First-principles data

crystal	symmetry	case	method	result
monoclinic PdLa4O7	C2/m, monoclinic	uniaxial strain ∥ [001]: -1%	r2SCAN	strain energy 0.664 meV per atom; uniaxial stress (tension positive) -1.204 GPa
rhombohedral COTe	R3m, rhombohedral	uniaxial strain ∥ [11-20]: +1%	optB88-vdW	strain energy 0.081 meV per atom; uniaxial stress (tension positive) 0.096 GPa
tetragonal Ga2Ir4Sr4SiGe	I4mm, tetragonal	uniaxial strain ∥ [100]: +1.2%	PET-OMAD-S (machine-learned potential)	strain energy 1.448 meV per atom; uniaxial stress (tension positive) 1.594 GPa
Ru2CuAl6	C2/c	-1.5% uniaxial strain along [010], other dimensions held	PET-OMat-S (machine-learned potential)	strain energy 1.692 meV per atom; uniaxial stress (tension positive) -2.135 GPa
rhombohedral In3ScS6	R-3, rhombohedral	+1% (10-10) biaxial strain, out-of-plane dimension fixed	r2SCAN	strain energy 2.347 meV per atom; direction-averaged in-plane stress σip (positive for tension) 1.774 GPa
monoclinic Al6NiCoPt2	Pm, monoclinic	+4.5% isotropic strain within the (001) plane	PET-OMat-S (machine-learned potential)	strain energy 43.45 meV per atom; direction-averaged in-plane stress σip (positive for tension) 9.766 GPa
rhombohedral In7NAs6	R3m, rhombohedral	-1.6% isotropic strain within the (0001) plane	PBEsol	strain energy 5.021 meV per atom; direction-averaged in-plane stress σip (positive for tension) -1.897 GPa
orthorhombic Ge5Si4C	Imm2, orthorhombic	-3% isotropic strain within the (001) plane	MACE-MPA-0 (machine-learned potential)	strain energy 10.58 meV per atom; direction-averaged in-plane stress σip (positive for tension) -2.853 GPa
hexagonal YTeF	P63/mmc, hexagonal	uniaxial strain ∥ [11-20]: +1.2%	PBEsol	strain energy 0.765 meV per atom; uniaxial stress (tension positive) 0.939 GPa
HfTaV2C4	C2/m	+4.5% uniaxial strain along [100]	PET-MAD-S 1.6 (machine-learned potential)	strain energy 19.93 meV per atom; uniaxial stress (tension positive) 13.84 GPa
trigonal SnGa5La3O14	P321, trigonal	-2% isotropic strain within the (0001) plane	PET-OMAD-S (machine-learned potential)	strain energy 6.718 meV per atom; direction-averaged in-plane stress σip (positive for tension) -4.079 GPa
hexagonal Pd5Co	P-6m2, hexagonal	+0.8% isotropic strain within the (0001) plane	EAM (force field)	strain energy 1.840 meV per atom; direction-averaged in-plane stress σip (positive for tension) 2.507 GPa